Computed values

compound & symmetry & system & method & work function [eV] \\
\hline
CoFeLa$_{2}$O$_{6}$ (11$\bar{2}$0) & R$\bar{3}$ & 10.9 Å thick film & AM05 & 4.69 \\
Ba$_{3}$PtSr$_{2}$ (100) & Immm & 8.8 Å thick film & GGA-PBEsol & 2.51 \\